{"formula": "amorphous InGaZnO₄ (a-InGaZnO₄)", "case": "O atom (bonded to 1 In, 1 Ga and 1 Zn; 3.24 Å from the defect) at an O vacancy (charge +2; the missing O was bonded to 1 In and 2 Zn; nearest metals In at 2.2 Å, Zn at 2.4 Å, Zn at 2.5 Å, Ga at 2.7 Å and Ga at 2.8 Å)", "xc": "DFT (r2SCAN)", "remark": "such values missed their lab check; a learned potential made the glass", "¹⁷O QCC (C_Q) [MHz]": 4.89, "quadrupolar asymmetry": 0.66}
{"formula": "amorphous In-Ga-Zn oxide (In:Ga:Zn = 3:1:2)", "case": "O atom (bonded to 2 In, 1 Ga and 1 Zn; 2.52 Å from the defect) at an O vacancy holding two H (charge +2; as one H on metal and a hydroxyl; the missing O was bonded to 2 In, 1 Ga and 1 Zn; nearest metals In at 2.0 Å, In at 2.2 Å, Ga at 2.2 Å, Zn at 2.9 Å and Ga at 3.4 Å)", "xc": "LAK on r2SCAN geometries", "remark": "such values missed their lab check; a learned potential made the glass", "¹⁷O QCC (C_Q) [MHz]": -2.02}